Calculated properties

r2SCAN molecular dynamics gives the recoil ejection of SiF from the surface of Si(110), with one H on each top Si atom, then modified (H replaced by F: 9.6 per nm²) (kick along the outward normal to the group SiF as a whole, which has 3 Si-Si bonds to the surface and whose Si lies 1.34 Å below the highest atom, 1.25 nm² cell at 0 K, one trajectory after a recoil of 8.71 eV) a net spin moment inside the atomic spheres of the SiF at 109.71 fs of 0.17 μ_B and a net spin moment inside the atomic spheres of the SiF at 142.41 fs of 0.23 μ_B.